crystal	space group	system	theory	computed electronic band gap [eV]
ReS2Te2W	Cm, no. 8	-	rVV10	0.00
AsFe3	Pm-3m, no. 221	(1 1 1) facet, 6.2 Å thick layer	DFT-PBEsol	0.00
ScZnSn	Pnma	(001) surface, 12.3 Å film	DFT-HSE06	0.00
HfPtSe2Te2	Cm	-	r2SCAN+D3(BJ)-ATM	0.00
In2O5V	Cmcm, no. 63	-	DFT-HSE06	2.53
Al3In2P3Sb2	Imm2, no. 44	-	r2SCAN+rVV10	1.14
CoTi4	I4/m, no. 87	(1 0 0) facet, 14.0 Å thick layer	DFT-HSE06	0.00
AuBa2Sb	Fm-3m, no. 225	-	DFT-HSE06	0.98